When TaPt (P4/mmm) is calculated with DFT-PBE, the magnetic moment is 0.00 μB/atom. We ran DFT (r2SCAN) on the Mg-Pd-Au-Sn compound Mg3Pd4Au3Sn2 (P-3m1) and found that its volume is 17.0 Å³/atom. When Na2MgCo3O8 (sodium magnesium cobalt oxide) (C2/m) is calculated with r²SCAN+U, the volume is 11.0 Å³/atom. When Au2LaGeSi (I4mm) is calculated with DFT (r2SCAN), the shear modulus is 46.2 GPa and the Young's modulus is 121 GPa.